Computed values

CaLa2IrO6 in P2/c; r²SCAN; crystallographic density Dx: 6.55 g/cm³; formation energy with respect to competing phases: 47 meV per atom; E_coh: 6.17 eV atom⁻¹
PtAgC in P3; r²SCAN; crystallographic density Dx: 12.36 g/cm³; formation energy with respect to competing phases: 45 meV per atom; E_coh: 5.40 eV atom⁻¹; D(EF): 0.26 per eV per atom
Pd5Ag2Si3 in Cmcm; r²SCAN; crystallographic density Dx: 8.68 g/cm³; formation energy with respect to competing phases: 94 meV per atom; E_coh: 4.44 eV atom⁻¹; D(EF): 0.46 per eV per atom
VO in P4_2/mmc; r2SCAN+U; crystallographic density Dx: 4.59 g/cm³; formation energy with respect to competing phases: 358 meV per atom [lab value: VO (Fm-3m): density 5.758 g/cm³]